First-principles data

M-type LuTaO4 (C2/c), -2.4% biaxial strain in the (001) plane | PBEsol | energy relative to the unstrained cell: 11.90 meV/atom | mean in-plane stress, positive in tension: -7.017 GPa
LiBiOSe (No. 129) | M06 | calculated smallest direct gap: 3.074 eV
KInS2 (No. 156) | r2SCAN | calculated smallest direct gap: 2.229 eV
CsKRb2Te2 (P-3m1) | r2SCAN | elastic constant C13: 5.72 GPa | elastic constant C33: 16.06 GPa | elastic constant C44: 8.18 GPa | Poisson's ratio (Hill average): 0.317 | longitudinal speed of sound in a polycrystal: 2.352 km/s | transverse speed of sound in a polycrystal: 1.218 km/s
LaAg3Si2 (Cmmm) | HSE06 | calculated band gap: 0.0 eV
Al4SiGe3P4 (No. 8), (001) in-plane biaxial strain of -1% | DD-r2SCANH | calculated band gap: 1.3 eV
Sr3Se2Te (No. 164) | TM | mean electron mass: 0.37 electron masses
TiIrP (No. 189) | r2SCAN | energy of formation: -1.1 eV per atom
LiHfPtIn (No. 216) | TASK | hole mass (harmonic mean over directions): 0.506 m_e
Ga7NAs6 (No. 119) | HSE06 | calculated band gap: 0.9 eV
Ag2CdSiSe4 (No. 31) | PET-OMat-S (machine-learned potential) | shear modulus (Hill average): 14.28 GPa | Young's modulus (Hill average): 38.74 GPa | highest zone-centre vibration of the computed cell: 398.7 cm⁻¹ | Poisson's ratio (Hill average): 0.356 | longitudinal speed of sound in a polycrystal: 3.483 km/s | transverse speed of sound in a polycrystal: 1.647 km/s
BaRuNiGe2 (No. 119) | SevenNet-0 (machine-learned potential) (remark: doubtful: it relaxed to a cell whose proportions differ from the given one's by over 8%) | shear modulus (Hill average): 21.99 GPa | Young's modulus (Hill average): 58.61 GPa | elastic constant C11: 105.0 GPa | elastic constant C12: 44.97 GPa | elastic constant C13: 47.44 GPa | elastic constant C33: 59.41 GPa
Ca2PF (Pmmn) | MACE-MPA-0 (machine-learned potential) | lowest optical phonon at the zone centre (negative if imaginary): 90.91 cm⁻¹
KNa2BiBr6 (No. 146), (0001) in-plane biaxial strain of -0.8% | HISS | calculated band gap: 4.9 eV
NaTlSe2S (No. 8) | r2SCAN (remark: doubtful) | hole mass (harmonic mean over directions): 2.110 m_e
ZrNb2MoS8 (No. 156) | rVV10 | spin polarisation near the Fermi level: -9.62 % | shear modulus (Hill average): 21.87 GPa | Young's modulus (Hill average): 57.24 GPa | elastic constant C11: 159.4 GPa | elastic constant C12: 58.40 GPa | elastic constant C13: 11.65 GPa
Be2Cd2HgSe5 (R3m) | r2SCAN | volume: 24 Å³ per atom
Mg5ZnO6 (No. 164), (0001) in-plane biaxial strain of +0.75% | rigid-ion Morse (force field) | energy relative to the unstrained cell: 1.145 meV/atom | mean in-plane stress, positive in tension: 2.558 GPa
PdGe (No. 198), at 15 GPa | PET-OMAD-S (machine-learned potential) (remark: without LO-TO splitting) | top optical phonon: 240 cm⁻¹
Ga7Al (P-6m2) | PBEsol | density: 6.082 g/cm³ | mean distance to the nearest neighbour: 2.897 Å | lattice constant a: 5.808 Å | lattice constant c: 4.814 Å | mean distance from the Ga site to its 12 nearest neighbours: 2.919 Å
CdZn3S3Se (No. 156) | HSE06 | calculated band gap: 2.5 eV
Y3LuCo4 (No. 8), at 7.5 GPa | r2SCAN+SOC | density of states within about 0.2 eV of the Fermi level: 0.783 states/eV per atom
Mg2B (No. 164) | SCAN+rVV10 | energy of formation: -0.1 eV per atom
ZrNi2Cu (No. 139) | r2SCAN | energy of formation: -0.3 eV per atom